First-principles data

Formula & Space group & System & Functional & Density of states within about 0.4 eV of the Fermi energy [states/eV per atom] \\
\hline
C15 NbCr$_2$ & - & point defect Al$_{Nb}$, 1 in every 8 substituted & TM & 0.864 \\
Ca$_2$RhPdN & No. 123 & - & HSE06 & 0.339 \\